Calculated properties

single zinc atom on the (100) face of copper / transition-state theory on PBEsol with r2SCAN+rVV10's prefactor (remark: the same calculation in r2SCAN+rVV10 missed its lab check on barriers) / jump rate per path along the easiest diffusion direction at 25 °C 1.2e+06 s⁻¹ / jump rate per path along the easiest diffusion direction at 100 °C 2.4e+07 s⁻¹ / jump rate per path along the easiest diffusion direction at 250 °C 7.5e+08 s⁻¹ / jump rate per path along the easiest diffusion direction at 400 °C 5e+09 s⁻¹
single W adatom on Ta(110) with 0.25 ML Ga substituted into the top layer / transition-state theory on RPBE with r2SCAN+rVV10's prefactor (remark: not checked against measurements; the added element's arrangement is assumed) / jump rate per path along the easiest diffusion direction at 25 °C 3.6e-12 s⁻¹ / jump rate per path along the easiest diffusion direction at 100 °C 2.4e-07 s⁻¹ / jump rate per path along the easiest diffusion direction at 250 °C 0.074 s⁻¹ / jump rate per path along the easiest diffusion direction at 400 °C 82 s⁻¹
Sb_1 on clean ZrN(100) / transition-state theory on rev-vdW-DF2 with r2SCAN+rVV10's prefactor (remark: the same calculation in r2SCAN+rVV10 missed its lab check on barriers; the program warned about an electronic state) / jump rate per path along the easiest diffusion direction at 25 °C 0.00030 s⁻¹ / jump rate per path along the easiest diffusion direction at 100 °C 0.51 s⁻¹ / jump rate per path along the easiest diffusion direction at 250 °C 2500 s⁻¹ / jump rate per path along the easiest diffusion direction at 400 °C 270000 s⁻¹
single Ti adatom on Ir(111) with both in-plane lattice constants reduced by 1.5% / transition-state theory on PBEsol with r2SCAN+rVV10's prefactor (remark: not checked against measurements) / jump rate per path along the easiest diffusion direction at 25 °C 1e+06 s⁻¹ / jump rate per path along the easiest diffusion direction at 100 °C 2.1e+07 s⁻¹ / jump rate per path along the easiest diffusion direction at 250 °C 6.6e+08 s⁻¹ / jump rate per path along the easiest diffusion direction at 400 °C 4.5e+09 s⁻¹
a single Zn adatom on monolayer 1T-PtSe2 / transition-state theory on r2SCAN+rVV10 (remark: this method missed its lab check on barriers; only a scale, as the barrier is under 3 kT) / jump rate per path along the easiest diffusion direction at 250 °C 4.6e+11 s⁻¹ / jump rate per path along the easiest diffusion direction at 400 °C 8e+11 s⁻¹
single fluorine atom on the (110) face of vanadium / transition-state theory on r2SCAN+rVV10 with PBEsol's prefactor (remark: this method missed its lab check on barriers; the slab's magnetism may be an artefact) / jump rate per path along the easiest diffusion direction at 25 °C 1.1e+08 s⁻¹ / jump rate per path along the easiest diffusion direction at 100 °C 9.2e+08 s⁻¹ / jump rate per path along the easiest diffusion direction at 250 °C 1.1e+10 s⁻¹ / jump rate per path along the easiest diffusion direction at 400 °C 4.1e+10 s⁻¹
single W atom adsorbed on the Pt(111) surface at a biaxial tensile strain of 3% / transition-state theory on PBEsol (remark: not checked against measurements; the adatom is metastable, as it's lower once it enters or rearranges the surface) / jump rate per path along the easiest diffusion direction at 25 °C 100 s⁻¹ / jump rate per path along the easiest diffusion direction at 100 °C 14000 s⁻¹ / jump rate per path along the easiest diffusion direction at 250 °C 3.7e+06 s⁻¹ / jump rate per path along the easiest diffusion direction at 400 °C 8.3e+07 s⁻¹
Nb_1 on clean AlN(101̄0) / transition-state theory on rev-vdW-DF2 with r2SCAN+rVV10's prefactor (remark: the same calculation in r2SCAN+rVV10 missed its lab check on barriers; assumes that the spin changes freely along the path; functionals disagree on its spin) / jump rate per path along the easiest diffusion direction at 25 °C 3.3 s⁻¹ / jump rate per path along the easiest diffusion direction at 100 °C 840 s⁻¹ / jump rate per path along the easiest diffusion direction at 250 °C 470000 s⁻¹ / jump rate per path along the easiest diffusion direction at 400 °C 1.6e+07 s⁻¹
single Ni atom adsorbed on the Ru(0001) surface at a biaxial tensile strain of 3% / transition-state theory on PBEsol with r2SCAN+rVV10's prefactor (remark: not checked against measurements) / jump rate per path along the easiest diffusion direction at 25 °C 500000 s⁻¹ / jump rate per path along the easiest diffusion direction at 100 °C 1.2e+07 s⁻¹ / jump rate per path along the easiest diffusion direction at 250 °C 4.6e+08 s⁻¹ / jump rate per path along the easiest diffusion direction at 400 °C 3.5e+09 s⁻¹
single Ti adatom on Al(111) with both in-plane lattice constants reduced by 1.5% / transition-state theory on PBEsol with r2SCAN+rVV10's prefactor (remark: not checked against measurements) / jump rate per path along the easiest diffusion direction at 25 °C 6.2e+10 s⁻¹ / jump rate per path along the easiest diffusion direction at 100 °C 1.3e+11 s⁻¹
single Ru adatom on a MoTe₂ monolayer / transition-state theory on rev-vdW-DF2 with r2SCAN+rVV10's prefactor (remark: the same calculation in r2SCAN+rVV10 missed its lab check on barriers; the adatom is metastable, as it's lower once it enters or rearranges the surface) / jump rate per path along the easiest diffusion direction at 25 °C 0.00080 s⁻¹ / jump rate per path along the easiest diffusion direction at 100 °C 1.3 s⁻¹ / jump rate per path along the easiest diffusion direction at 250 °C 5600 s⁻¹ / jump rate per path along the easiest diffusion direction at 400 °C 590000 s⁻¹
a single Cr adatom on Si(100)-(2×1), with one H on each dimer atom / transition-state theory on HSE06//r2SCAN+rVV10 with r2SCAN+rVV10's prefactor (remark: the same calculation in r2SCAN+rVV10 missed its lab check on barriers; the adatom is metastable, as it's lower once it enters or rearranges the surface; it lies within the top layers, so is no ordinary adatom; may depend on the cell and k-mesh; only a scale, as the barrier is under 3 kT) / jump rate per path along the easiest diffusion direction at 400 °C 2.4e+11 s⁻¹
single Sn adatom on a WSe₂ monolayer / transition-state theory on r2SCAN+rVV10 (remark: this method missed its lab check on barriers) / jump rate per path along the easiest diffusion direction at 25 °C 710000 s⁻¹ / jump rate per path along the easiest diffusion direction at 100 °C 1e+07 s⁻¹ / jump rate per path along the easiest diffusion direction at 250 °C 2.1e+08 s⁻¹ / jump rate per path along the easiest diffusion direction at 400 °C 1.1e+09 s⁻¹
single Ti_ad on clean Al₂O₃(0001) (α phase) / transition-state theory on HSE06//r2SCAN+rVV10 with r2SCAN+rVV10's prefactor (remark: the same calculation in r2SCAN+rVV10 missed its lab check on barriers) / jump rate per path along the easiest diffusion direction at 25 °C 0.00013 s⁻¹ / jump rate per path along the easiest diffusion direction at 100 °C 0.30 s⁻¹ / jump rate per path along the easiest diffusion direction at 250 °C 2000 s⁻¹ / jump rate per path along the easiest diffusion direction at 400 °C 270000 s⁻¹
single Co adatom on Au(111) with both in-plane lattice constants reduced by 1.5% / transition-state theory on r2SCAN+rVV10 (remark: not checked against measurements; only a scale, as the barrier is under 3 kT) / jump rate per path along the easiest diffusion direction at 100 °C 1.5e+11 s⁻¹ / jump rate per path along the easiest diffusion direction at 250 °C 3.5e+11 s⁻¹ / jump rate per path along the easiest diffusion direction at 400 °C 5.5e+11 s⁻¹
single silicon atom on the (0001) face of zinc / transition-state theory on RPBE with r2SCAN+rVV10's prefactor (remark: the same calculation in r2SCAN+rVV10 missed its lab check on barriers) / jump rate per path along the easiest diffusion direction at 25 °C 5e+10 s⁻¹ / jump rate per path along the easiest diffusion direction at 100 °C 1.2e+11 s⁻¹